Computed values

| Compound | Space group | System | Method | Remark | Result |
|---|---|---|---|---|---|
| gaseous MoHF | - | name: fluorohydridomolybdenum | G0W0@ωB97X-D3(BJ)//ωB97X-D3(BJ) | not checked against measurements | ionisation energy of occupied level 7, counted from the highest, degenerate levels grouped 14.6 eV; ionisation energy of occupied level 8, counted from the highest, degenerate levels grouped 15.0 eV; ionisation energy of occupied level 9, counted from the highest, degenerate levels grouped 34.7 eV |
| Ru(0001)-(1×1)-H with H in all fcc hollows | - | O atom (bonded to S) of intact adsorbed SO2, adsorbate coverage of 0.99 per nm² | r²SCAN on r²SCAN+rVV10 geometries | a bond of the surface opens | net Bader charge of the oxygen atom in the ground state -1.22 e; q_Bader(O) with the core hole (hole charge included) -0.76 e; increase in the adsorbate's Bader electron population with the core hole (an overestimate of the charge transfer) 0.78 |
| α-cristobalite SiO2(101) with 4.9 single silanols per nm² | - | gain peak (mostly the bend of OH bonded to Al and Si) in the infrared difference spectrum (after less before, reacting groups only, field normal to the surface, 20 cm-1 line width) of the step O-SiMe3* + Al2Me6 → O-Al2Me5* + SiMe4 (earlier: SiMe3(NMe2) binds at O-H and loses NMe2 as HNMe2), 1.6 nm² cell | r²SCAN+rVV10 | such values missed their lab check in r2SCAN+rVV10; the product may have lower forms | harmonic frequency 1065 cm⁻¹ |
| Hf1 O4 Zr1 | Pc, no. 7 | W dopant on a Hf site complexed with an Al dopant on a Hf site, polar orthorhombic phase, Hf and Zr in alternate (001) planes, charge -2, spin 3/2, about C1 symmetry, nucleus: Zr with 7 O at 2.04 to 2.24 Å, 3.39 Å from the atom with the most spin | r²SCAN on HSE06 geometries | hardly checked against measurements for such a metal; the isotropic part is numerically unsure by about 3 MHz; the isotropic part lacks core polarization; in a test radical the isotropic part was over 25% off the all-electron value | ⁹¹Zr isotropic hyperfine coupling constant -5.52 MHz |
| bare 4H-polytype SiC(11-20) | - | O atom (bonded to H and C, and to Si of the surface) of intact adsorbed MeOH, adsorbate coverage of 0.93 per nm² | HSE06 ΔSCF on r²SCAN+rVV10 geometries | not checked against measurements; at best metastable, as a reacted form is lower | shift in oxygen 1s binding energy from that of oxygen bonded to hydrogen and carbon in methanol vapour 0.12 eV |
| reduced-density amorphous InGaZnO₄ (ρ = 5.53 g cm⁻³) | - | O atom (bonded to 1 Ga and 2 Zn; 3.92 Å from the defect) at an O vacancy holding two H (charge 0; as two H on metals; the missing O was bonded to 3 In and 1 Ga; nearest metals Ga at 1.9 Å, In at 2.3 Å, In at 2.4 Å, In at 2.8 Å and Zn at 3.3 Å) | r2SCAN | such values missed their lab check; a learned potential made the glass; includes a lasting rearrangement of the glass | ¹⁷O C_Q 4.47 MHz; quadrupolar asymmetry 0.68 |
| the reaction Ti(CH3)Cl3* → Ti(CH2)Cl3* + H* on Si-terminated C54-TiSi2(111) precovered with 5.9 I per nm² | - | 1.36 nm² cell | harmonic transition-state theory on optB88-vdW//rev-vdW-DF2 | the same calculation in rev-vdW-DF2 missed its lab check on clean surfaces' barriers; an adsorbed state may be short-lived; the layer has a lower arrangement that the search missed; the surface itself rearranges; may be too fast, as any rise to the separated fragments isn't counted | log10 k_f(200 °C) in s⁻¹ -7.4; log10 k_f(300 °C) in s⁻¹ -4.1; log10 k_f(400 °C) in s⁻¹ -1.7 |
| In-Zn-O in the amorphous phase (In:Zn at. ratio 1:5) | - | Zn atom (bonded to 4 O at 1.91 to 2.04 Å) (the lower in coupling of 2 such), sample 3, generated by quenching, no defect introduced | r²SCAN with semicore states | such values missed their lab check; a learned potential made the glass | nuclear quadrupole coupling constant C_Q of ⁶⁷Zn 22.2 MHz |
| wurtzite AlN | - | H interstitial complexed with a Zr dopant on an Al site, net charge -1, electron spin 1/2, roughly Cs local symmetry | r²SCAN on HSE06 geometries | - | total spin population on the Al atoms 0.18 electrons; total spin population on the H atoms 0.07 electrons; total spin population on the N atoms 0.25 electrons; total spin population on the Zr atoms 0.50 electrons |
| hydroxyl-covered (0001) face of alpha-Al₂O₃ with 15.3 bridged OH groups/nm² | - | band of the symmetric C-H stretch of CH3 bonded to Si (3 modes per cell) at the reacting site before the step O-SiMe3* + ZnEt2 → O-ZnEt* + SiMe3Et (earlier: SiMe3(NMe2) binds at O-H and loses NMe2 as HNMe2), 1.4 nm² supercell | PBEsol | such values missed their lab check in r2SCAN+rVV10 | intensity-weighted ⟨ν̃_harm⟩ 2936 cm⁻¹ |
| individual Na atom on the (110) surface of Rh | - | - | PBEsol | - | minimum adatom–Rh distance at the TS of the lowest-barrier hop 2.82 angstrom; adatom height at the transition state of the easiest hop, relative to the clean surface's outermost atom 2.03 angstrom; Bader charge at the saddle point of the lowest-barrier hop 0.81 e; magnitude of the adatom's Hirshfeld spin moment at the transition state of the lowest-barrier hop 0.00 μ_B |
| diamond cubic Si | Fd-3m | Ge on Si's site next to interstitial Si, net spin 1 μB at charge +1 and 0 μB at charge 0, in a metastable form at charge +1 | r2SCAN | it has rearranged away from the named sites; one charge is never the lowest (negative U); this method missed its lab check | (+/0) donor level above the valence band 0.13 eV; (+/0) donor level below the conduction band 0.65 eV |
| β-Si3N4(0001) with 6.0 NH2 and 6.0 NH per nm² | - | band of the umbrella of CH3 bonded to C (one mode per cell) at the reacting site after the step N-H* + Ru(EtCp)(dmpd) → N-Ru(EtCp)* + Hdmpd (dmpd = 2,4-dimethylpentadienyl), 1.5 nm² cell | rev-vdW-DF2 | such values missed their lab check in r2SCAN+rVV10; the product may have lower forms | harmonic frequency 1352 cm⁻¹ |
| wurtzite GaN | P63mc | Be on Ga's site next to P on N's site, charge 0, spin 1/2, about Cs symmetry, nucleus: N with 1 Be at 1.74 Å and 3 Ga at 1.94 to 1.97 Å, 3.02 Å from the atom with the most spin | DD-PBE0 on HSE06 geometries | the sign means little, as η is near 1 | C_Q(¹⁴N) -0.84 MHz |
| CH₂CCH(CH₂)O adsorbate on Ir(100) | - | - | rev-vdW-DF2 | this method missed its lab check | energy of formation from CH₄(g), H₂O(g) and H₂(g) 3.16 eV |
| Mo(110) (clean surface) | - | surface Mo atom (bonded to H and 10 Mo; 0.1 Å above the adsorbate-free surface's top heavy atom) beside intact adsorbed (3-aminopropyl)triethoxysilane, adsorbate coverage of 0.65 per nm² | RPBE ΔSCF on r²SCAN+rVV10 geometries | its lab check passed, but had no case like this | binding energy of the Mo 3d5/2 photoemission line (zero at the Fermi level, calibrated using one measured line) 227.67 eV; Mo 3d5/2 chemical shift referenced to the substrate's own Mo 3d5/2 line -0.22 eV |
| C | Fd-3m, no. 227 | substitutional In, charge +1, spin 1, about C3v symmetry, nucleus: In with 12 C at 1.88 to 2.59 Å, part of the defect, 1.93 Å from the atom with the most spin | r²SCAN on HSE06 geometries | - | ¹¹⁵In nuclear quadrupole coupling constant -689 MHz; Voronoi atomic spin population ρ 0.132 electrons |
| amorphous In-Ga oxide (In:Ga = 1:1) | - | In atom (bonded to 5 O at 2.05 to 2.21 Å), defect-free, quenched sample 5 | r²SCAN with semicore states | such values missed their lab check, which had only other elements; a learned potential made the glass | indium-115 quadrupolar coupling C_Q 309 MHz |
| bixbyite In₂O₃ | - | In-site vacancy complexed with a N dopant on an O site, charge 0, spin 1, on the In site with 6 O at a mean 2.19 Å, about C1 symmetry, nucleus: O with 1 N at 1.24 Å, 1.24 Å from the atom with the most spin | r²SCAN on HSE06 geometries | in a test radical the isotropic part was over 25% off the all-electron value | isotropic ¹⁷O hyperfine constant A_iso -42.4 MHz; ¹⁷O anisotropic HFCC A_aniso (A∥ = A_iso + 2A_aniso) 26.0 MHz |
| Si₂H₆* → SiH₃SiH₂* + H* on Si-terminated Mo₃Si(110) with 8.9 Si/nm² preadsorbed | - | 1.35 nm² surface supercell | harmonic transition-state theory on r²SCAN+rVV10//rev-vdW-DF2 | the same calculation in rev-vdW-DF2 missed its lab check on clean surfaces' barriers | log10 k_f(200 °C) in s⁻¹ 7.9; log10 k_f(300 °C) in s⁻¹ 8.5; log10 k_f(400 °C) in s⁻¹ 9.0; log10 of the reverse rate constant in s⁻¹ at 300 °C, per site at unit coverages -1.2; log₁₀ of the surface reaction probability per collision from the gas phase at 300 °C -2.9 |
| gas-phase dissociative electron attachment e⁻ + BMe2(OCH2CF3) → BMe(OCH2CF3) + CH3⁻ | - | - | CCSD(T)//ωB97X-D3(BJ) | not checked against measurements | thermodynamic threshold energy at 0 K 4.35 eV |
| Cu(110) (clean surface) | - | N atom (in NH2; bonded to 2 H, and to 2 Cu of the surface) of the adsorbed product of the step NH3 → NH2* + H* (NH3 dissociates at a bond to H), adsorbate coverage of 0.93 per nm² | RPBE ΔSCF on r²SCAN+rVV10 geometries | not checked against measurements; the product may have lower forms | shift in N 1s core ionisation energy (binding energy plus adsorbate-free surface work function) relative to nitrogen attached to 3 H in NH₃ gas -3.62 eV |
| isolated Al adatom on the bare TiC(100) surface | - | - | transition-state theory on RPBE with r²SCAN+rVV10's prefactor | the same calculation in r2SCAN+rVV10 missed its lab check on barriers | hopping rate per path in the easiest direction at 25 °C 240000 s⁻¹; hopping rate per path in the easiest direction at 100 °C 6e+06 s⁻¹; hopping rate per path in the easiest direction at 250 °C 2.4e+08 s⁻¹; hopping rate per path in the easiest direction at 400 °C 1.8e+09 s⁻¹ |
| 4H-SiC(1-100)/SiO₂ interface structure | - | C atom (bonded to 4 Si at 1.87 to 1.89 Å; 3.2 Å from the defect's centre; 3.7 Å into the 4H-SiC from the interface) at a C vacancy (charge 0; 5.6 Å into the 4H-SiC from the interface) in a stack | PBEsol ΔSCF on HSE06 geometries | atoms' shifts narrowly missed their lab check; one small model of the interface | ΔE_B(C 1s) relative to the same atom in the defect-free system -0.19 eV; initial-state contribution to the C 1s core-level shift relative to the same atom without the defect -0.13 eV; core-hole screening contribution to the C 1s shift with respect to the same atom in the absence of the defect -0.06 eV |